Sr2RaSe3 (P-3m1), -1% (11-20) biaxial strain by PET-MAD-S 1.6 (machine-learned potential) → volume per atom 33 Å³/atom